Calculated properties

rutile GeO₂ (space group No. 136), As–N complex (As_Ge–N_O), charge +1, spin 1/2, about Cs symmetry, nucleus: N with 1 As at 1.88 Å and 2 Ge at 1.93 to 1.97 Å, part of the defect and with the most spin
functional: HSE06 hybrid DFT
spin-up minus spin-down p occupation in the atom's PAW sphere: 0.590 electrons

hexagonal TaN (space group No. 187), iodine trapped by the nitrogen vacancy, I next to 6 Ta and 8 N, including the vacancy's formation, I taken from I2 gas, removed N referred to the pure element
functional: RPBE on rescaled r²SCAN geometries
remark: not checked against measurements; the small cell strains the trapped impurity, raising its energy
heat of solution without zero-point correction: 11.91 eV
solution energy including r2SCAN zero-point energy: 11.96 eV

reaction Ni(s) + Zn(C2H5)2(g) → NiZn(s) + 3/2 C(s) + 5/2 CH4(g)
functional: rev-vdW-DF2
remark: this method missed its lab check, putting depositions too far uphill
ΔE_elec of reaction: -2.79 eV
reaction free energy at 200 °C with each gas at 1 bar: -3.54 eV
reaction free energy at 300 °C with each gas at 1 bar: -3.67 eV
reaction free energy at 400 °C with each gas at 1 bar: -3.81 eV

N on O's site near the interface of SiO2 on Si(001), 0.5 Å into the amorphous SiO2 from interface 2, at a site bonded to 2 Si, Fermi level at the VBM of Si, against N2 molecules and O2 molecules
functional: HISS
remark: one site in one model; includes a wider rearrangement of the stack; not checked against measurements
formation energy (q = +1): 5.48 eV

Ge(100)-(2×1), with one OH and one H on each dimer, and every OH on the same side of the row, Zr atom (in C9H17N2Zr; bonded to 2 N and 5 C, and to O of the surface) of the adsorbed product of the step O-H* + ZrCp(NMe2)3 → O-Zr(C5H5)(NMe2)2* + HNMe2, coverage 0.78 per nm²
functional: HSE06 ΔSCF on r²SCAN+rVV10 geometries
remark: its lab check passed, but had no case like this; its calibration, in a metal, may not carry over; the product may have lower forms; less sure for a transition metal in a compound
Zr 3d5/2 BE (vs. E_vac of the adsorbate-free surface, one-point calibration to experiment): 185.13 eV

the fourth transition state in the aqueous cleavage of the Ge-O bond of GeF3-OSi(OH)3 (a cluster model of a silicate of Ge) by HF2⁻, 3 further explicit waters, etchant at 1 mol/L, associative path; at this point: Ge-O breaks
functional: B3LYP-D4/C-PCM
Ge(central)–O(leaving) bond length: 3.155 Å
magnitude of the imaginary wavenumber: 46 1/cm

near-interface V_Si in the HfO₂/SiO₂/Si(110) gate stack, 2.8 Å into the Si from interface 1, the upper (110) face of Si against SiO2, at a site bonded to 4 Si
functional: r2SCAN meta-GGA
remark: one site in one model; shallow levels aren't counted
stable defect charge state q from VBM to CBM of Si: 0.00 e

Si(111) terminated with one F per outermost Si atom, etch step (*Si)3SiF + NF3(g) → (*Si)2SiF2 + *Si(NF2) (NF3 breaking the Si-Si back bond), 1.15 nm² cell
functional: r²SCAN+rVV10
remark: a ligand bridges two atoms, which the equation doesn't show; other bonds change too
zero-point energy correction to the reaction energy, from separated reactants to product: 0.00 eV